[r²SCAN] trigonal LiScBe2Si2 (lithium scandium beryllium silicide) [P-3m1]: shear modulus = 76 GPa, elastic modulus (E) = 177 GPa
[r²SCAN] monoclinic gadolinium disulfide [P21/c]: shear modulus = 46 GPa, elastic modulus (E) = 117 GPa
[r²SCAN+U] monoclinic MnCrGeO6 [Pm]: shear modulus = 128 GPa, elastic modulus (E) = 327 GPa
[r²SCAN] trigonal NiIrZn2Ge (nickel iridium zinc germanide) [P3m1]: shear modulus = 42 GPa, elastic modulus (E) = 116 GPa
[r²SCAN] orthorhombic ZrTi2Be2B2 (zirconium titanium beryllium boride) [Cmmm]: shear modulus = 125 GPa, elastic modulus (E) = 296 GPa
[r²SCAN] YbCuP [I41md]: shear modulus = 60 GPa, elastic modulus (E) = 149 GPa
[GGA-PBE] orthorhombic TiTaB3 (titanium tantalum boride) [Cmcm]: shear modulus = 231.5 GPa, elastic modulus (E) = 540 GPa
[r²SCAN+rVV10] monoclinic RbP2N3S [P21]: shear modulus = 21 GPa, elastic modulus (E) = 54 GPa